First-principles data

Formula, System, Method, Remark, Shortest Pt–Pt bond length [angstrom], Maximum bond distance r_max(Pt–Pt) [angstrom], Surface–adsorbate Pt–C bond length [angstrom]
Pt(111) slab with a p(2×2) array of O adatoms in threefold fcc positions (¼ monolayer), "surface Pt atom (bonded to 9 Pt, and to C of the adsorbate; 1.0 Å below the adsorbate-free surface's top heavy atom; one of 2 alike) beside the adsorbed product of the step Pt(MeCp)Me3 → C9H15Pt* + H* (Pt(MeCp)Me3 dissociates at a C-H bond of the ring's methyl), coverage 0.94 per nm²", r²SCAN+rVV10, the program warned about the relaxation's electronic state; the product may have lower forms, 2.74, 2.87, 2.20